formula; case; theory; remark; core-level Zr 3d5/2 binding energy (from the vacuum level of the adsorbate-free surface, calibrated to one measured line) [eV]
bare (-111) surface of monoclinic ZrO2; "surface Zr atom (bonded to 6 O and H, and to N of the adsorbate; 1.3 Å below the adsorbate-free surface's top heavy atom) beside the adsorbed product of the step SiMe3(NMe2) → SiMe3* + NMe2*, coverage 0.75 per nm²"; PBEsol ΔSCF on r2SCAN+rVV10 geometries; "its lab check passed, but had no case like this; its calibration, in a metal, may not carry over; the product may have lower forms; less sure for a transition metal in a compound"; 186.27
amorphous SiO2 surface at a coverage of 4.1 OH per nm²; "Zr atom (in C8H26N4Zr; bonded to 4 N, and to 2 O of the surface) of reacted Zr(NMe2)4 (turned into C8H26N4Zr (with H2 from the slab, on O)), coverage 0.69 per nm²"; PBEsol ΔSCF on r2SCAN+rVV10 geometries; "its lab check passed, but had no case like this; one small patch, and a learned potential made the glass; the surface is metastable, as it has a lower form; its calibration, in a metal, may not carry over; other products may be lower; less sure for a transition metal in a compound"; 186.21